DFT results

compound  space group  system  method  remark  result
cubic platinum dialuminide (PtAl2)  Fm-3m, no. 225  free-standing [110] nanowire (d = 1.05 nm), longitudinal transport at 300 K, one 21-atom Al14Pt7 unit per period  RPBE on rescaled r2SCAN geometries  not checked against measurements; partly reconstructed from the ideal cut  ballistic conductance 6.27 G₀; ballistic conductance per cross-sectional area 0.549 ×10¹⁵ S/m²; ratio to the bulk's ballistic conductance per area 0.635; ratio to the bulk's conductivity (at the same constant relaxation time) 0.552
product complex for the gas-phase ligand-exchange reaction TiHBr3 + SiH4 → TiH2Br2 + SiH3Br  -  spin multiplicity 1  r2SCAN-D4//ωB97X-D3(BJ)  not checked against measurements  enthalpy at 298 K relative to the separated reactants 91.7 kJ/mol
monoclinic ZrO2  P21/c  Ge on Zr's site next to Hf on Zr's site, charge +1, spin 1/2, about C1 symmetry, nucleus: Zr with 7 O at 2.03 to 2.22 Å, 2.22 Å from the atom with the most spin  HSE06  -  quadrupole coupling eQVzz/h of ⁹¹Zr -35.8 MHz; field-gradient asymmetry η 0.09; net spin on the atom (in its Voronoi cell) -0.011 electrons; net s spin on the atom (in its PAW sphere) -0.002 electrons; net p spin on the atom (in its PAW sphere) -0.001 electrons; net d spin on the atom (in its PAW sphere) -0.008 electrons
hexagonal titanium carbosilicide (Ti3SiC2)  P6_3/mmc, no. 194  In_Ti center, lowest-energy inequivalent site  PBEsol on r2SCAN geometries  not checked against measurements  solution energy (against bulk In and bulk Ti) 4.54 eV